Calculated properties

With HSE06, we obtain for Be on C's site next to Mg on C's site in C (Fd-3m) (in its lowest form at each charge) an E(0/−) - E_VBM of 2.31 eV, a pressure coefficient of the energy separation from the VBM up to the (0/-1) level of 2 meV/GPa and a shift per unit pressure of the (0/-1) trap depth measured from the conduction band edge, EC − ET of 4 meV/GPa. With r²SCAN, we obtain for an O atom (bonded to 1 In and 3 Zn; 3.20 Å from the defect) at interstitial H (charge -1; as H on metal; nearest metals Zn at 1.6 Å, Zn at 2.4 Å, Zn at 2.4 Å, Zn at 2.7 Å and Zn at 3.2 Å) in a-In-Zn-O (cation ratio In:Zn = 1:3) (remark: such values missed their lab check; a learned potential made the glass; usually not the lowest form at this charge; includes a lasting rearrangement of the glass) a NQCC C_Q for ¹⁷O of -1.42 MHz and a ηQ of 0.14.